Simulation summary

We ran r2SCAN+rVV10 on Bi₂Ba₆SbN in P2₁/c and found that its hole effective mass mh* normal to the (001) plane is 0.87 mₑ, its hole effective mass along [010] is 1.7 mₑ and its a-axis hole mass mh,a is 2.0 mₑ. When ZnAgCsS₂ in Cmme is calculated with r2SCAN+rVV10, the a-axis hole mass mh,a is 0.43 mₑ, the hole effective mass along [010] is 1.7 mₑ and the effective hole mass along the crystallographic c axis is 3.9 mₑ. When PdFe₂TlCl₈ in C2/m is calculated with r2SCAN+U+rVV10, the hole density-of-states effective mass is 2.8 mₑ, the valence band effective density of states Nv at 300 K is 1.2e+20 cm⁻³ and the E(VB) − E(VB−1) in the spin channel of the valence-band maximum is 0.40 eV. When ZrRe2 in P63/mmc is calculated with r²SCAN, the real part of the dielectric function at 633 nm is -5.1 and the ε2 at 633 nm is 37. When Ga₃V₂Ta₃ in P6₃/mcm is calculated with r²SCAN, the magnetization M is 0.00 Bohr magnetons per atom. When InFeRh₂ in P4/mmm is calculated with r²SCAN, the E_form is -0.37 eV per atom. We ran r²SCAN on MoTaLa₂N₅ in P2₁ and found that its ρλ along the worst axis is 264 ×10⁻¹⁶ Ω m². When Rh₂InLi₃O₆ in C2/m is calculated with r²SCAN, the indium 5s occupation number per atom is 0.6, the VBM-referenced center of mass of the occupied In 5s partial DOS is -5.70 eV, the indium 5p occupation number per atom is 0.7, the VBM-referenced center of mass of the occupied In 5p partial DOS is -5.11 eV, the rhodium 4d occupation number per atom is 7.4 and the VBM-referenced center of mass of the occupied Rh 4d partial DOS is -2.10 eV. We ran r²SCAN on Zn₃PtZr in P2₁/m and found that its real part of the dielectric function at 633 nm is -0.46 and its ε2 at 633 nm is 20. We ran r²SCAN on Rh₂RuHfB in P4/mmm and found that its hafnium 5d occupation number per atom is 2.6, its normalized first moment of the occupied Hf 5d projected density of states about EF is -3.05 eV, its ruthenium 4d occupation number per atom is 7.4, its normalized first moment of the occupied Ru 4d projected density of states about EF is -2.67 eV, its rhodium 4d occupation number per atom is 8.2 and its normalized first moment of the occupied Rh 4d projected density of states about EF is -3.29 eV. When SnOsTaLi in F4̄3m is calculated with r2SCAN shifted to the HSE06 gap, the long-wavelength index of refraction is 4.23, the ε_inf is 17.9, the n at 589 nm is 6.47, the direct absorption onset at α = 1 μm⁻¹ is 2.12 eV, the computed energy difference ΔE (absorption onset minus band gap) is 0.90 eV and the direct absorption onset at α = 10 μm⁻¹ is 2.14 eV. When C₁₄H₁₇N₅ in P1̄ is calculated with r2SCAN+rVV10 shifted to the HSE06 gap, the n(589 nm) at 51° from c is 1.55, the index of refraction at 43° to the a-axis for a wavelength of 589 nm is 1.95 and the n (λ = 589 nm, E at 37° to b) is 2.15. We ran r²SCAN on RuY₃O₇ in C222₁ and found that its maximum local spin magnetic moment μ_spin within a sphere is 1.56 μB, its mean spin-splitting energy over the uppermost 1 eV of the occupied bands is 0.020 eV, its splitting between spin-up and spin-down bands averaged over the bottom 1 eV of empty states is 0.008 eV and its stabilization energy of the best altermagnetic state over the best competing magnetic state is 1.4 meV per magnetic atom. We ran r2SCAN+rVV10 shifted to the HSE06 gap on Ga₃In₉Bi₄S₂₄ in Pm and found that its refractive index along a* (λ = 589 nm) is 2.89, its refractive index at 589 nm for light polarized along c is 2.92 and its nb(589 nm) is 2.99. We ran r²SCAN on IrYO₄ in P2₁/c and found that its shortest Ir–O bond length is 1.91 Å and its shortest Y–O bond length is 2.18 Å. When C₃₀H₂₈CuN₈O₆S₂ in P1̄ is calculated with r2SCAN+rVV10, the computed minimum direct band gap is 1.68 eV. When Nb₂TaTi₅ in Cm is calculated with r²SCAN, the plasma frequency is 4.02 eV, the root mean square (RMS) electron velocity on the Fermi surface is 2.99 ×10⁵ m/s, the ρ0λ product is 9.62 ×10⁻¹⁶ Ω m², the lowest Drude plasma frequency is 3.92 eV, the ħω_p (max) is 4.15 eV and the resistivity–mean free path product along the best axis is 9.01 ×10⁻¹⁶ Ω m². We ran r²SCAN on TlGd₂ in P6₃/mmc and found that its average Bader charge of Gd is 1.00 e and its average Bader charge of Tl is -2.01 e. When AgPdSrAs₂ in P4/nmm is calculated with r²SCAN, the real part of the dielectric function at 633 nm is -3.8 and the ε2 at 633 nm is 6.9. We ran r²SCAN on Ba₂O₃H₂ in C2/m and found that its a-axis hole mass mh,a is 1.3 mₑ, its hole effective mass along [010] is 3.3 mₑ and its hole effective mass mh* normal to the (001) plane is 5.7 mₑ. We ran r²SCAN on YRh3Sn2 in P6mm and found that its E_form is -0.72 eV per atom. When Cu₂Pd₅Si in Pbam is calculated with r²SCAN, the E_form is -0.36 eV per atom. When Sc2NiSi2 in P4/mbm is calculated with HSE06, the computed energy band gap is 0.00 eV. We ran r2SCAN shifted to the HSE06 gap on FrCaCO₃F in P6̄2m and found that its ordinary refractive index at 589 nm is 1.67 and its refractive index at 589 nm for light polarized along c is 1.56. When C14H10ClP in P21 is calculated with r2SCAN+rVV10 shifted to the HSE06 gap, the long-wavelength index of refraction is 1.88, the ε_inf is 3.55, the n at 589 nm is 1.94, the birefringence in the long-wavelength limit is 0.159, the optical birefringence at 589 nm is 0.180 and the Abbe's number is 22. When AuMgCuO₄ in Imma is calculated with r²SCAN, the shortest Cu–O bond length is 1.83 Å, the shortest Mg–O bond length is 1.94 Å and the shortest Au–O bond length is 1.98 Å. When the 57Fe Mössbauer spectrum of CeFe3B2 in Cmmm is calculated with r²SCAN, the average isomer shift relative to α-Fe is -0.03 mm/s. When Ti₃Zr₄ in P6₃/m is calculated with r²SCAN, the width of the hyperbolic region is 0.00 eV and the average interband ε₂ between 800 and 2500 nm is 50. When VTe₄ in P4/mcc is calculated with r2SCAN+rVV10 shifted to the HSE06 gap, the long-wavelength index of refraction is 5.55, the ε_inf is 30.8, the n at 589 nm is 4.83, the birefringence in the long-wavelength limit is 2.709, the optical birefringence at 589 nm is 1.372 and the direct absorption onset at α = 1 μm⁻¹ is 0.64 eV. We ran r²SCAN on BiFe₂Zr₅ in I4/mcm and found that its average Bader charge of Zr is 1.05 e, its average Bader charge of Fe is -1.78 e and its average Bader charge of Bi is -1.70 e. We ran r²SCAN on Pd₅Si in C2/m and found that its average interband ε₂ between 800 and 2500 nm is 35. We ran r²SCAN on BiSnPd₄Mg₂ in R3̄m and found that its absorptive part of the interband relative permittivity at 3 eV is 14 and its absorptive part of the interband relative permittivity at 5 eV is 6.9.